First-principles data

formula; space group; system; functional; result
AgPdSi2Sr; I-4m2; Sr-site La (La(Sr)), site fraction 1/5; PET-OMAD-S (machine-learned potential); energy of substitution -0.96 eV
ordered Ba0.5Sr0.5Ta0.5Nb0.5O3; F-43m; -; r2SCAN; density of states within about 0.4 eV of the Fermi energy 0.262 states/eV per atom
Hf3Se4; C2/m; (001) face, slab thickness = 11.8 Å; r2SCAN; surface energy γ 1.33 J/m^2
BiIrO4; P21/c; (001) face, slab thickness = 3.7 Å; HSE06; theoretical band gap 1.80 eV